tetragonal HfWO4 (space group P4/mmm, No. 123) by PBE (remark: doubtful: it includes the strain energy of another functional's geometry) => enthalpy of formation -2.4 eV per atom
orthorhombic GeSi2O6 (space group C222, No. 21) by PBE (remark: doubtful: it includes the strain energy of another functional's geometry) => enthalpy of formation -2.4 eV per atom
rhombohedral FeZnTe2 (space group R3m, No. 160) by SevenNet-0 (machine-learned potential) (remark: not the ground state) => enthalpy of formation -0.1 eV per atom
rhombohedral NbSi6C5Ge2 (space group R3m, No. 160) by PBE (remark: doubtful: it includes the strain energy of another functional's geometry) => enthalpy of formation 0.1 eV per atom
SnSiO4 (space group F-43m) by PBE => enthalpy of formation -2.0 eV per atom
trigonal ordered In0.25Ga0.75Se (space group P3m1, No. 156) by SevenNet-l3i5+D3(BJ) (machine-learned potential) => enthalpy of formation -0.5 eV per atom
tetragonal CdCr4O9 (space group P4/n, No. 85) by PBE+U => enthalpy of formation -1.7 eV per atom
ScIn2AlN4 (space group C2/m) by PBE (remark: doubtful: it includes the strain energy of another functional's geometry) => enthalpy of formation -0.5 eV per atom
Al2B2N3Sb (space group Amm2) by PBE => enthalpy of formation -0.2 eV per atom
orthorhombic VMo3S8 (space group Imm2, No. 44) by optB88-vdW => enthalpy of formation -1.1 eV per atom
trigonal Hg2ZnS3 (space group P3m1, No. 156) by PBE => enthalpy of formation -0.3 eV per atom
trigonal Hg2PCl (space group P3m1, No. 156) by LDA => enthalpy of formation -0.2 eV per atom
tetragonal La2TiRuO6 (space group P4/mmm, No. 123) by PBEsol (remark: doubtful: it includes the strain energy of another functional's geometry) => enthalpy of formation -2.7 eV per atom
tetragonal Ba2TiNbO6 (space group P4/mmm, No. 123) by r2SCAN (remark: doubtful: it includes the strain energy of another functional's geometry) => enthalpy of formation -3.2 eV per atom
monoclinic BeCd4Zn3S8 (space group Pm, No. 6) by LDA => enthalpy of formation -0.8 eV per atom
orthorhombic MnFe3Pt2Ni2 (space group Pmmm, No. 47) by PBE (remark: doubtful: it includes the strain energy of another functional's geometry) => enthalpy of formation -0.1 eV per atom
tetragonal SrCaSn2O6 (space group I-42m, No. 121) by MACE-MPA-0 (machine-learned potential) => enthalpy of formation -2.4 eV per atom
tetragonal BaSrHf2O6 (space group P4/mmm, No. 123) by r2SCAN => enthalpy of formation -3.6 eV per atom
In3P2As (space group I-4m2) by PET-OMat-S (machine-learned potential) => enthalpy of formation -0.2 eV per atom
rhombohedral EuIr3Ge7 (space group R-3c, No. 167) by PBE+U => enthalpy of formation -0.4 eV per atom
tetragonal cadmium diphosphide (space group I4_122, No. 98) by PBEsol => enthalpy of formation -0.1 eV per atom
rhombohedral Zn3InScO6 (space group R3m, No. 160) by LDA => enthalpy of formation -2.4 eV per atom
monoclinic Mn2CoNi (space group P2/m, No. 10) by PBE (remark: not the ground state) => enthalpy of formation 0.1 eV per atom
SnGe3Te4 (space group R-3m) by PET-OMat-S (machine-learned potential) => enthalpy of formation -0.1 eV per atom